{"formula": "a-SiO2 surface at a coverage of 4.1 F nm⁻²", "case": "etch step (*O)2SiF2 + ClF3(g) → (*O)SiF3 + *OClF2 (ClF3 breaking the Si-O back bond; once the site has reacted with 1 HF), central Si with r(Si–F) = 1.56, 1.57 Å and r(Si–O) = 1.60, 1.60 Å before reaction, scissile bond 1.60 Å, A_cell = 1.45 nm²", "xc": "transition-state theory on HSE06-D3(BJ)//r²SCAN+rVV10 with a ωB97M-V cluster correction", "remark": "r2SCAN+rVV10 missed its lab check on barriers; a lower path may exist; one patch of a glass that a learned potential made; one site of one small amorphous model; the surface is metastable, as it has a lower form", "log₁₀ of the barrier-crossing rate (s⁻¹ per free site) from the gas phase at 25 °C and 1 Torr": -9.3, "log₁₀ of the barrier-crossing rate (s⁻¹ per free site) from the gas phase at 250 °C and 1 Torr": -5.2, "log₁₀ of the barrier-crossing rate (s⁻¹ per free site) from the gas phase at 600 °C and 1 Torr": -2.8, "log10 of the rate constant in s⁻¹ for passage from the adsorbed state through the TS at 25 °C": -2.1, "log10 of the rate constant in s⁻¹ for passage from the adsorbed state through the TS at 250 °C": 3.7, "log10 of the rate constant in s⁻¹ for passage from the adsorbed state through the TS at 600 °C": 6.7}
{"formula": "clean Si(111)-2×2 with adatoms", "case": "reaction GeH3SiH3(g) → GeH3* + SiH3* (dissociative adsorption; GeH3 goes to the Si adatom and SiH3 to the Si rest atom) at an adatom and the nearest rest atom (bare Si and bare Si), 1.54 nm² cell", "xc": "transition-state theory on rev-vdW-DF2//r²SCAN+rVV10", "remark": "r2SCAN+rVV10 missed its lab check on barriers", "log10 r (r in s⁻¹ per free site), from the gas phase at 1 Torr and 400 °C": 0.6, "log10 r (r in s⁻¹ per free site), from the gas phase at 1 Torr and 600 °C": 0.9, "log10 r (r in s⁻¹ per free site), from the gas phase at 1 Torr and 800 °C": 1.1, "log10 r (r in s⁻¹ per free site), from the gas phase at 1 Torr and 1000 °C": 1.3, "common logarithm of the rate constant in s⁻¹ for the adsorbed reactant to cross the barrier at 400 °C": 8.0, "common logarithm of the rate constant in s⁻¹ for the adsorbed reactant to cross the barrier at 600 °C": 8.8}
{"formula": "otherwise chlorine-covered germanium (001)-(2×1) surface", "case": "reaction SiCl4(g) → SiCl3* + Cl* (dissociative adsorption) at the two atoms of one dimer (bare Ge and bare Ge), in-plane supercell area 2.56 nm²", "xc": "transition-state theory on HSE06-D3(BJ)//r²SCAN+rVV10 with a ωB97M-V cluster correction", "remark": "r2SCAN+rVV10 missed its lab check on barriers", "log10 r (r in s⁻¹ per free site), from the gas phase at 1 Torr and 300 °C": -2.4, "log10 r (r in s⁻¹ per free site), from the gas phase at 1 Torr and 400 °C": -1.8, "log10 r (r in s⁻¹ per free site), from the gas phase at 1 Torr and 500 °C": -1.4, "common logarithm of the rate constant in s⁻¹ for the adsorbed reactant to cross the barrier at 300 °C": 2.5, "common logarithm of the rate constant in s⁻¹ for the adsorbed reactant to cross the barrier at 400 °C": 3.9, "common logarithm of the rate constant in s⁻¹ for the adsorbed reactant to cross the barrier at 500 °C": 5.0}
{"formula": "β-ZrF4(100) with one additional formula unit of ZrF4", "case": "ligand transfer F* + B(CH3)3 → CH3* + BF(CH3)2, which hands CH3 to the added Zr atom (originally bonded to 6 F), 1.54 nm² slab cell", "xc": "transition-state theory on rev-vdW-DF2//r²SCAN+rVV10", "remark": "r2SCAN+rVV10 missed its lab check on barriers; a lower path may exist; the products lie above the transition state", "log10 r (r in s⁻¹ per free site) from the gas phase at 1 Torr, 150 °C": -6.4, "log10 r (r in s⁻¹ per free site) from the gas phase at 1 Torr, 250 °C": -5.3, "log10 r (r in s⁻¹ per free site) from the gas phase at 1 Torr, 350 °C": -4.6, "lg(k/s⁻¹) at 150 °C, reactant already adsorbed": 3.8, "lg(k/s⁻¹) at 250 °C, reactant already adsorbed": 5.2}